Computed values

[GGA-PBEsol] a single Sb adatom on monolayer MoSe2 (remark: the same calculation in r2SCAN+rVV10 missed its lab check on barriers; a closer site of lower spin may have been missed): minimum activation energy for surface diffusion by hopping = 0.066 eV
[GGA-PBEsol] Sc impurity at the Σ17 (410)/[001] symmetric tilt boundary of fcc Cu, GB solute coverage = 1.26 atoms nm⁻² (remark: the same calculation in r2SCAN missed its lab check): most negative segregation energy among the sites, from the most stable site in bulk Cu (negative = attractive) = -1.49 eV
[HSE06-D3(BJ)//r2SCAN+rVV10 with a ωB97M-V cluster correction] β-Si3N4(0001) with 6.0 NH2 and 6.0 NH per nm², etch step (*N)2SiF2 + HCl(g) + NH3(g) → (*N)SiClF2 + *NH + NH3(g) (HCl breaking the Si-N back bond, with NH3 as the proton's relay; once the site has reacted with 1 HF; the site also has a dative bond to *NH2), 1.50 nm² cell (remark: not checked against measurements; a proton is already shared or passed in the adsorbed state): coadsorption energy E_coads of both reactant molecules (negative = bound) = -1.56 eV
[r2SCAN+rVV10] 1L-TaOCl2 in the NbOI2-type phase, energy-minimized from a polar starting model (remark: not checked against measurements; it has no polar well): absolute S-point VBM position (referenced to the vacuum above) = -5.968 eV, conduction band edge at Y with respect to the vacuum level above the slab = -4.778 eV
[HSE06 on r2SCAN geometries] Ge (Fd-3m) with Cd on 3.12% of the Ge sites (1.4×10²¹ cm⁻³), periodic array of neutral dopants, at the undoped r2SCAN lattice, no spin-orbit coupling, conduction band edge taken at L (remark: this method missed its lab check; the band edge that is followed isn't the host's outermost in this method): theoretical change in the gap between the host-like VBM and CBM on doping = -0.333 eV
[r²SCAN] MgO, Na on the Mg site next to Na on the Mg site, lowest-energy structure taken separately for each charge (remark: the pair may not be bound; not checked against measurements): defect relaxation volume in charge state -2 at EF = E_VBM = 12.2 Å^3, relaxation volume in charge state -2 with the Fermi level at the conduction band minimum = -7.4 Å^3, lowest (most negative or least positive) strain derivative of the formation energy among defect orientations, (001) biaxial tension, charge state -2, Fermi level at the valence band maximum = -181 meV/%, max. slope of formation energy vs. (001) biaxial tensile strain across orientational variants of the defect, q = -2, EF = VBM = -174 meV/%, lowest slope of formation energy vs. tensile strain among defect orientations, uniaxial stress along [110], charge -2, Fermi level at the valence band maximum = -96 meV/%, max. dE_f/dε over orientations (uniaxial stress ∥ [110], tensile ε > 0, q = -2, EF = E_VBM) = -76 meV/%
[r²SCAN] amorphous Ga-Zn mixed oxide with a molar Ga-to-Zn ratio of 1:5, O atom (bonded to 4 Zn; 3.64 Å from the defect) at interstitial H (charge +1; as a hydroxyl; nearest metals Zn at 2.3 Å, Zn at 2.5 Å, Zn at 2.5 Å, Zn at 2.6 Å and Zn at 2.7 Å) (remark: such values missed their lab check; a learned potential made the glass): ¹⁷O C_Q = -1.54 MHz, electric-field-gradient (EFG) asymmetry η = 0.67
[RPBE//rev-vdW-DF2] H/Ir(211) (EtCp precoverage 2.2 nm⁻²), slab area 1.82 × 10⁻¹⁴ cm² per cell (remark: the same calculation in rev-vdW-DF2 missed its lab check on clean surfaces; the clean surface's cell may differ in width): change in E_ads with respect to the pristine surface (positive = less strongly bound) = 0.18 eV
[HSE] SiO2 on Si(001) under 1.5% biaxial tension, Si atom (bonded to 3 Si at 2.34 to 2.35 Å; 2.5 Å from the defect's centre; 8.7 Å into the Si from the other interface) at a Si vacancy (charge -1; spin moment 1 μB; 7.6 Å into the Si from the interface) in a stack (remark: one small model of the interface): ground-state intrinsic atomic orbital charge q_IAO of Si = -0.05 e
[r2SCAN ΔSCF] amorphous In-Zn mixed oxide with a molar In-to-Zn ratio of 2:1, Zn atom (neighbours O at 1.97, 2.00, 2.08, 2.12 and 2.19 Å; nearest metal Zn at 2.91 Å), pristine, quenched model 5 (remark: not checked against measurements; a learned potential made the glass): Zn 2p core-level shift (CLS) from the mean Zn binding energy in the pristine film = 0.15 eV
[RPBE on r2SCAN geometries] Pd_Ti in a-Ti38B25N37, mean across local environments, one per site (remark: not checked against measurements; a learned potential made the glass): substitutional energy with respect to bulk palladium and bulk titanium = 2.60 eV
[PBEsol on HSE06 geometries] 4H-SiC (P6_3mc), B on the Si site next to Cl on the C site, 4H polytype, charge -1, spin 1/2, on the hexagonal site of C and the quasi-cubic site of Si, about C1 symmetry, nucleus: Si with 4 C at 1.88 to 1.89 Å, 2.68 Å from the atom with the most spin (remark: rough, as it's sensitive to the k-mesh; the isotropic part lacks core polarization): isotropic hyperfine interaction with the ²⁹Si nucleus = -38.4 MHz, anisotropic ²⁹Si hyperfine constant b (A∥ = a + 2b) = -1.47 MHz
[DD-PBE0 on HSE06 geometries] rutile TiO2 (P4_2/mnm), Pt on the Ti site, charge +2, spin 1, about C1 symmetry, nucleus: O with 1 Pt at 1.91 Å and 2 Ti at 2.14 to 2.16 Å, with the most spin, mean of 2 alike: isotropic hyperfine parameter a for ¹⁷O = -15.5 MHz, axial component of the ¹⁷O hyperfine tensor, (A∥ − A_iso)/2 = -39.6 MHz, ¹⁷O quadrupole coupling constant = 7.26 MHz, Voronoi spin population of the atom = 0.501 electrons
[HSE06-D3(BJ)//r2SCAN+rVV10] bare InP(110), reaction TiCl4 → TiCl3* + Cl* (dissociative adsorption), 1.47 nm² cell (remark: not checked against measurements): adsorption energy before reaction (negative if bound) = -1.51 eV, reaction energy relative to the separated reactants = -1.60 eV
[r²SCAN] amorphous In-Zn oxide (In:Zn = 5:1), O atom (bonded to 3 In and 1 Zn; 2.74 Å from the defect) at an O vacancy with one H 3.7 Å away (charge -1; as H on metal; the missing O was bonded to 3 In; the metals nearest to the vacant site are In at 1.9 Å, In at 2.0 Å, In at 2.4 Å, In at 2.7 Å and Zn at 4.0 Å) (remark: not checked against measurements; a learned potential made the glass; the structure isn't a minimum in HSE06; it may ionize in a larger cell; metals trap two of the electrons, and in HSE06 such forms are almost never as stable as charge +1; without the cell's charged background, about 0.2 eV higher per unit of positive charge; with the core hole its sign may differ): ΔEB(O 1s, initial state) with respect to the pristine-film O average = 0.14 eV, initial-state O 1s core-level binding energy shift relative to the same atom in the defect-free structure = -0.19 eV
[r2SCAN ΔSCF on r2SCAN+rVV10 geometries] amorphous Ta2O5 with 4.7 OH per nm², Cl atom (in Cl4Ta; bonded to Ta; accepting an H bond from O; one of 4 alike) of the adsorbed product of the step O-H* + TaCl5 → O-TaCl4* + HCl, coverage 0.79 per nm² (remark: its lab check passed, but had no case like this; one small patch, and a learned potential made the glass; the surface is metastable, as it has a lower form; the product may have lower forms): BE(Cl 2p3/2) relative to E_vac of the surface prior to adsorption (single-line experimental calibration) = 203.67 eV
[HSE06 on r2SCAN geometries] amorphous Ga-Zn mixed oxide with a molar Ga-to-Zn ratio of 5:1, O atom (bonded to 2 Ga and 1 Zn; 2.34 Å from the defect) at an O vacancy (charge 0; the missing O was bonded to 3 Ga; nearest metals Ga at 1.2 Å, Ga at 1.7 Å, Ga at 2.6 Å, Ga at 3.1 Å and Ga at 3.1 Å) (remark: such values missed their lab check; a learned potential made the glass; includes a lasting rearrangement of the glass): ¹⁷O C_Q = 5.41 MHz
[HSE] 2H-WSe2 (P63/mmc), N on Se's site next to a vacancy of Se, 2H polytype, at the measured lattice, charge 0, C1 but nearly C3v symmetry, local vibrational mode: the 2nd highest of 3: harmonic frequency ω = 711 1/cm
[r2SCAN+rVV10] hydroxylated α-Al2O3(0001), with 15.3 bridging OH per nm², reaction O-AlMe(OiPr)* + O → O-Al(OiPr)(CH2)* + OH (hydrogen abstraction by a radical; following O-H* + AlMe2(OiPr) → O-AlMe(OiPr)* + CH4; the grafted Al is bonded to one O and one OH of the surface), 1.37 nm² cell: μ_after − μ_before for the surface in this step (per cell, outward component, without any gaseous product) = -0.01 e Å
[ωB97M-V/SMD//B3LYP-D4] Si–O bond cleavage in SiF3-OZr(OH)3 (zirconium silicate cluster model) by HF with H3O⁺ in aqueous solution, 3 additional explicit water molecules, 1 M preassociated etchant, associative pathway (remark: this method missed its lab check; includes the metal's uptake of water; the metal may hold too few waters; forms with a further bridge, which can be much lower, were left out): electronic energy of adduct INT3 minus the sum of the electronic energies of the isolated reactants = -170.4 kJ/mol, electronic energy of the fourth transition state relative to the separated reactants (Si-O breaks and H transfer) = -137.2 kJ/mol, E_elec(PC) rel. to isolated reactants = -159.8 kJ/mol
[TASK] normal As-As bond with 2 extra F atoms near the Al2O3/In0.5Ga0.5As(001) interface with As termination, at a depth of 1.2 Å in In0.5Ga0.5As, measured from interface 1 between its upper As-terminated (001) face and Al2O3 (remark: one site in one model; one charge is only metastable; the passivant doesn't stay bonded at the defect; the defect moves or rebonds away from this site; includes a wider rearrangement of the stack; the same calculation in HSE06 missed its lab check): E(+2/0) − EV, with EV of In0.5Ga0.5As = -0.17 eV, E(+1/0) − EV, with EV of In0.5Ga0.5As = -0.83 eV, E(0/-1) − EV, with EV of In0.5Ga0.5As = 0.86 eV, E(-1/-2) − EV, with EV of In0.5Ga0.5As = -0.07 eV
[r2SCAN+rVV10] hydroxylated monoclinic HfO2(-111) with 2.3×10¹⁴ cm⁻² terminal and 2.3×10¹⁴ cm⁻² bridging OH groups, reaction O-H* + SiMe3(NHSiMe3) → O-SiMe3* + SiMe3(NH2) (first ligand exchange), slab model with a 1.31 nm² lateral cell (remark: this method missed its lab check on barriers; a higher saddle may lie on the way; a more strongly bound state lies off this path; other bonds change too; the barrier may be largely the molecule's release from another site): activation energy from the adsorbed state = 0.73 eV
[r²SCAN] amorphous In-Ga mixed oxide with a molar In-to-Ga ratio of 1:2, O atom (bonded to 3 Ga; 2.61 Å from the defect) at interstitial H (charge +1; as a hydroxyl; nearest metals Ga at 2.5 Å, Ga at 2.7 Å, Ga at 2.7 Å, In at 2.7 Å and Ga at 3.3 Å) (remark: not checked against measurements; a learned potential made the glass; without the cell's charged background, about 0.2 eV higher per unit of positive charge; with the core hole its sign may differ): ΔEB(O 1s, initial state) with respect to the pristine-film O average = -0.36 eV, initial-state O 1s core-level binding energy shift relative to the same atom in the defect-free structure = 0.10 eV
[RPBE on rescaled rev-vdW-DF2 geometries] Si/Ti-terminated (131) surface of C54-type TiSi2 containing one Ag-on-Ti point defect 0.6 Å deep, indices refer to a cell with a < b < c (remark: the same calculation in rev-vdW-DF2 missed its lab check on pure metals): substitution energy of Ag for Ti relative to bulk Ag and bulk Ti = 2.17 eV, E_segr from a like site at 4.6 Å depth to this site (negative if exothermic) = -0.81 eV